Calculated properties

1. Al3Cu5Li12 in Pmm2: DFT (PBE) E_form -0.1 eV atom⁻¹
2. ZrCl4 in P2/c: r2SCAN+rVV10 E_form -2.2 eV atom⁻¹ [experiment: formation enthalpy = -1.99 eV/atom (298 K)]
3. AcNi2Sn2 in P21/m: DFT (r2SCAN) E_form -0.5 eV atom⁻¹
4. Zn3KCs2As3 in P-62m: r2SCAN+rVV10 E_form -0.6 eV atom⁻¹
5. CeZrAs4 in P21/m: DFT (r2SCAN) E_form -1.0 eV atom⁻¹
6. NbAcRa2O6 in I4/m: r2SCANh E_form -3.2 eV atom⁻¹
7. Rb2OSeCl4 in Cmcm: r2SCAN+rVV10 E_form -1.5 eV atom⁻¹
8. FeLaSrLiO6 in F-43m: r2SCAN+U E_form -2.4 eV atom⁻¹
9. ThSbN in P4/nmm, no spin: DFT (r2SCAN) E_form -1.5 eV atom⁻¹
10. LaLi2As2 in P-3m1: DFT (r2SCAN) E_form -1.0 eV atom⁻¹
11. BeLi3RbO3 in Cmcm: DFT (PBE) E_form -1.9 eV atom⁻¹
12. CoTlS2 in R-3m: r2SCAN+rVV10 E_form -0.4 eV atom⁻¹
13. Be10Al2C5N2 in R-3m, no spin: DFT (r2SCAN) E_form -0.5 eV atom⁻¹
14. Ba3FeOsO7 in Amm2: r2SCAN+U E_form -2.2 eV atom⁻¹
15. KCr2SbO6 in P6322: DFT (r2SCAN) E_form -1.6 eV atom⁻¹
16. MnZnCl4 in I-4: r2SCAN+U+rVV10 E_form -1.4 eV atom⁻¹
17. RuAcP in P63/mmc: r2SCAN+rVV10 E_form -1.0 eV atom⁻¹
18. Sn2ZnMgK4 in Pmma: DFT (r2SCAN) E_form -0.2 eV atom⁻¹
19. Ag2S in P4212: r2SCAN+D4 E_form -0.1 eV atom⁻¹ [experiment: Ag2S (α, orthorhombic, P21/c): formation enthalpy = -32.6 kJ/mol, or -0.113 eV/atom (298 K)]
20. AuGdLa in Pnma: DFT (r2SCAN) E_form -0.6 eV atom⁻¹
21. GdRu2SiC in Cmcm: DFT (PBE) E_form -0.6 eV atom⁻¹
22. PbPtBaF in P4/nmm: DFT (r2SCAN) E_form -1.8 eV atom⁻¹
23. La2TeI2 in P-3m1: r2SCAN+rVV10 E_form -1.7 eV atom⁻¹
24. NiO in Fm-3m: PBE+U E_form -1.2 eV atom⁻¹ [experiment: formation enthalpy = -239.7 kJ/mol (rocksalt, 298 K)]